Calculated properties

crystal  symmetry  functional  compression modulus [GPa]  experimental value
CuPF6  Fm-3m  PET-MAD-S 1.6 (machine-learned potential)  39  -
Y2SSe2  R-3m  PET-OMAD-S+D3(BJ) (machine-learned potential)  47  -
titanium tantalum silicide Ti3TaSi2  Cmmm  GGA-PBEsol  157  -
HfGeSi2O8  Immm  PET-OMAD-S (machine-learned potential)  252  -
cesium indium scandium sulfide Cs2InScS4  P-3m1  HSE06 hybrid DFT  48  -
LaRu2Si2B  P4/mmm  HSE06 hybrid DFT  180  -
Ga4TeSe3  Pm  PET-OMAD-S+D3(BJ) (machine-learned potential)  36  -
Ti4AgC2Sb  P-6m2  GGA-PBEsol  142  -
CaZnAgGa intermetallic  F-43m  PET-OMAD-S (machine-learned potential)  58  -
AuNi2Si  I4/mcm  MACE-MPA-0 (machine-learned potential)  145  -
chromium tungsten nitride CrWN2  Pmm2  PET-OMAD-S (machine-learned potential)  341  -
Fe2NiPd intermetallic  Cmmm  r2SCAN meta-GGA  182  -
MgGa2Te3Se  P1  GGA-PBEsol  30  -
InGa3Al2Sb6  Pmm2  GGA-PBEsol  51  -
In3Ga3As2Sb4  P3m1  GGA-PBEsol  50  -
antifluorite Na2S  Fm-3m  PET-OMAD-S (machine-learned potential)  28  bulk modulus = 49.4 GPa (antifluorite)
tungsten titanium silicide WTiSi2  Imm2  SevenNet-l3i5 (machine-learned potential)  171  -
Pd5Ni  P4/mmm  GGA-PBEsol  204  -
BaAg2Al intermetallic  R-3m  PET-MAD-S 1.6 (machine-learned potential)  41  -
Ba3AsCl3  Pm-3m  N12  29  -
Cu8Ag intermetallic  I4/mmm  PET-OMat-S (machine-learned potential)  133  -
Li4Cu intermetallic  I4/mmm  HSE06 hybrid DFT  19  -
Al6As5N  P31m  PET-OMAD-S (machine-learned potential)  79  -
Cd2Cu2SiGe  P-6m2  GGA-PBEsol  87  -
PtAl4 intermetallic  R-3m  GGA-PBEsol  107  -
Na2SrBr4  C2/m  PET-OMAD-S (machine-learned potential)  14  -
Fe3Ni4Ga  P4/mmm  GGA-PBEsol  200  -
LiLaScCd  F-43m  HSE03  44  -
Fe8CoNi3 intermetallic  C2/m  MEAM (force field)  178  -
lead magnesium platinum telluride Pb3MgPtTe5  R3m  PET-OMat-S (machine-learned potential)  46  -
PoAl2S4  I4/m  GGA-PBEsol  22  -
Sc4AsP2Te  Cmmm  PET-OMat-S (machine-learned potential)  85  -